DFT results

Formula; Symmetry; Case; Theory; Remark; ΔE_sub [eV]
CaLa2Cu3; No. 123; Hf_{La}, substitution level 1/8; PBEsol; -; 0.00
SrHfIr2Al; No. 119; Zr_{Hf}, substitution level 1/5; MS1; doubtful: it includes the strain energy of another functional's geometry; 0.14
La8PtPd5; I-4; Ni substituting for Pd (site 1 of 2), 1 in 10; PET-OMat-S (machine-learned potential); -; 1.05
Ga5AlNP5; No. 6; Cd_{Ga} (site 4 of 5), substitution level 1/10; AM05; doubtful: it includes the strain energy of another functional's geometry; 1.60